Compound	Case	Method	Remark	Result
amorphous InZnO_x (In/Zn = 2/1)	O atom (bonded to 3 In and 1 Zn at 1.99 to 2.37 Å), no defects, quench #1	HSE06 on r2SCAN geometries	such values missed their lab check; a learned potential made the glass	quadrupole coupling C_Q of ¹⁷O -1.84 MHz
an O vacancy near the interface of amorphous HfO2 on amorphous InGaZnO4	4.3 Å into the amorphous HfO2 from interface 1, at a site bonded to 3 Hf, Fermi level at the VBM of amorphous InGaZnO4, against O2 molecules	HISS	one site in one model; a charge may be bound only by the small cell; not checked against measurements	formation energy (charge 0) 6.61 eV
(CH3)2NNH2 adsorbed on Mo/N-terminated β-Mo2N(001)	-	rev-vdW-DF2	this method missed its lab check on binding energies	harmonic free energy of adsorption at 10 Pa (200 °C) -0.45 eV; harmonic free energy of adsorption at 10 Pa (300 °C) -0.17 eV; harmonic free energy of adsorption at 10 Pa (400 °C) 0.10 eV
amorphous InGaZnO4 of low density (5.53 g/cm³)	In atom (bonded to 5 O and 1 H; to 6 O without the defect; 1.95 Å from the defect) at interstitial H (charge -1; as H on metal; nearest metals Zn at 1.8 Å, In at 1.9 Å, Ga at 2.6 Å, Zn at 2.7 Å and Ga at 3.4 Å)	HSE06 on r2SCAN geometries	such values missed their lab check, which had only other elements; a learned potential made the glass; usually not the lowest form at this charge	quadrupole coupling C_Q of ¹¹⁵In 212 MHz